DFT results

| formula | space group | functional | remark | result |
|---|---|---|---|---|
| TiV5 | P-3m1, #164 | PBEsol | doubtful | (ρλ)_avg over directions 5.344 10⁻¹⁶ Ω m²; basal-plane ρλ 5.745 10⁻¹⁶ Ω m² |
| HfTaMg2 | P4/mmm, #123 | PBEsol | - | (ρλ)_avg over directions 9.600 10⁻¹⁶ Ω m²; basal-plane ρλ 8.358 10⁻¹⁶ Ω m²; ρλ product along [001] 13.66 10⁻¹⁶ Ω m²; Poisson's ratio (Hill) 0.325 |